compound & symmetry & case & functional & remark & result \\
\hline
CO2 adsorbed on bare α-quartz SiO2(0001), closed by siloxane bridges & - & coverage 0.70 per nm², intact & ωB97M-V//r²SCAN+rVV10 & not checked against measurements & energy of adsorption, negative when adsorption is favorable -0.22 eV \\
InGaZnO$_{4}$ with an amorphous structure & - & Ga atom (neighbours O at 1.92, 1.95, 1.98, 2.07, 2.09 and 2.22 Å; nearest metal Zn at 2.97 Å), quenched, defect-free, sample ID 6 & LAK ΔSCF on r²SCAN geometries & not checked against measurements; a learned potential made the glass & Ga 2p XPS binding energy shift vs. the mean over Ga atoms in the defect-free film 0.15 eV \\
monoclinic HfO2 & P21/c & F on O's site, on the O site with 3 Hf neighbours at a mean 2.08 Å, net spin 1 μB at charge 0 and 0 μB at charge -1 & HSE06 hybrid DFT & from an extrapolated curve; such barriers missed their lab check, and real ones can be far lower & nonradiative electron capture barrier in the Marcus approximation, charge state 0 before capture 0.14 eV \\
S at the (10-12)[1-210] symmetric tilt grain boundary in hcp Ru & - & substitutional at Ru site, 2.92 solute atoms/nm² & r2SCAN meta-GGA & - & d$_{min}$(S-Ru) 2.35 Å; net Bader charge of the S solute atom -0.56 e; additional expansion perpendicular to the boundary plane vs. the clean boundary -0.08 Å \\
monoclinic zirconia & - & O monovacancy adjacent to a C-for-O substitution, charge state -2, at the O site coordinated by 4 Zr at 2.15–2.27 Å & r2SCAN meta-GGA & - & Bader atomic charge at a single O site (distance to defect centre: 3.9 Å) -1.38 e; Bader atomic charge at a single O site (distance to defect centre: 4.0 Å) -1.36 e; Bader atomic charge at a single O site (distance to defect centre: 5.4 Å) -1.31 e \\
silicon & - & substitutional Re, most favourable atomic arrangement for each defect charge & DD-r²SCAN & - & relaxation volume for q = -1, E$_{F}$ at the VBM 0.6 Å³; relaxation volume (charge state -1, electron reservoir at the CBM) 3.3 Å³; dE_f/dε_∥ ((001) biaxial strain, tension positive, charge state -1, E$_{F}$ = E$_{VBM}$) -5 meV/%; rate of change of formation energy with axial tensile strain, stress applied along [110] only, charge -1, electron chemical potential at the valence band maximum -2 meV/% \\
rutile polymorph of TiO$_{2}$ & - & (110) film strained 50% of the way to the lattice of SnO2, space group Ima2, the ideal rutile cell's axes a ≤ b & DFT-LDA & the same calculation in r2SCAN+rVV10 missed its lab check; the cell is polar, so this may be a frozen ferroelectric's response; its symmetry isn't settled; r2SCAN+rVV10 missed a lab check of how strain shifts anatase's soft mode; undoped rutile TiO2 comes out much too soft & soft-mode frequency along the a axis 75 cm^-1; frequency of the b-polarised soft phonon 75 cm^-1; frequency of the c-polarised soft phonon 39 cm^-1; relative weight of the soft mode in the phonon part of the permittivity (E ∥ a) 0.19; soft-mode share of the b-axis lattice permittivity 0.19; soft-mode dielectric strength normalised to the sum over all polar phonons (E ∥ c) 0.64 \\
a-Al$_{2}$O$_{3}$ with a surface OH coverage of 7.2 per nm² & - & reaction Ru(tmm)(CO)3 → Ru(tmm)(CO)2* + CO (Ru(tmm)(CO)3 = tricarbonyl(trimethylenemethane)ruthenium) at a full inhibitor layer of (dimethylamino)trimethylsilane (bound by SiMe3(NMe2) + H* → SiC3H9* + C2H7N; 2.7 per nm²), slab cell with a surface area of 1.11 nm² & rev-vdW-DF2//r²SCAN+rVV10 & not checked against measurements; a higher saddle may lie on the way; from a constrained structure, not a true saddle; one patch of a glass that a learned potential made; the slab has a lower form & energy of the transition state with respect to the separated reactants 2.87 eV; reaction barrier from the adsorbed state 3.45 eV; ΔE‡ shift of the TS level by the inhibitor (inhibited − uninhibited, best site on each) 2.00 eV \\
beta-silicon nitride & - & C-for-N substitution, charge 0, C3h symmetry, atom: the defect's C, with 3 Si as neighbours & r2SCAN meta-GGA & - & largest principal self-force constant with all other atoms frozen 36.2 eV/Å²; second-largest eigenvalue of the single-atom Hessian (all other atoms frozen) 36.2 eV/Å²; on-site force constant along the softest direction (all other atoms fixed) 8.34 eV/Å² \\
polar orthorhombic (space group No. 29) HfO$_{2}$ with Si on 6.25% of cation sites and uncompensated V_O on 3.12% of the O sublattice & - & zero stress, one Hf$_{30}$Si$_{2}$O$_{62}$ special quasirandom structure (SQS) & r2SCAN meta-GGA & not checked against measurements & calculated band gap E$_{g}$ (counting any defect levels) 1.65 eV \\
graphite(0001) & - & one impact of a neutral 36 eV Ar atom, incident along the normal, on a line that passes 0.08 Å from C at the top and 1.36 Å from C at the top, slab at 0 K, at the moment of the greatest force on the projectile & r²SCAN molecular dynamics & one trajectory, not a mean & total force on the impinging particle 34.2 eV/Å; distance from the impinging particle to its closest carbon neighbor 1.37 Å; depth of the projectile relative to the highest host atom (positive below, negative above) -0.99 Å; instantaneous projectile kinetic energy 10.12 eV \\
additional zinc atom in the amorphous Al$_{2}$SiO$_{5}$ matrix & - & net charge 0, mean of per-cell minimum-energy sites & DD-PBE0 on r²SCAN geometries & not checked against measurements; a learned potential made the glass & solution energy relative to a free zinc atom 0.57 eV \\